Task: estimate the B3LYP-D4/C-PCM result for the second transition state in the aqueous cleavage of the Si-N bond of SiH-NH at a corner of the cage Si4(NH)6, whose other corners bear H (a cluster model of silicon nitride) by HF2⁻ (3 further explicit waters, etchant at 1 mol/L, associative path; at this point: Si-N breaks).
Answer: length of the Si–N bond to the leaving group 2.469 angstrom and magnitude of the imaginary vibrational frequency 98 cm⁻¹

Q: What does B3LYP-D4/C-PCM give for the second TS of Si-N bond scission by the HF2⁻ ion in aqueous solution (Si(NHSiH3)(NH2)2-NH2 cluster model of silicon nitride) (3 further explicit waters, etchant at 1 mol/L, associative path; at this point: Si-N breaks)?
A: The length of the Si–N bond to the leaving group is 2.706 angstrom and the magnitude of the imaginary vibrational frequency is 91 cm⁻¹.